DFT results

We ran GGA-PBEsol on cubic Ir1 Rh3 [Pm-3m, no. 221] (under uniaxial strain of +1.5% in the [001] direction) and found that its density of electronic states g(E) within roughly 0.2 eV on either side of the Fermi level is 1.248 states/eV per atom, its ⟨vF⟩ is 5.135 10⁵ m/s, its total energy per atom referenced to zero strain is 3.636 meV atom⁻¹ and its axial stress under uniaxial loading (tensile positive) is 5.653 GPa.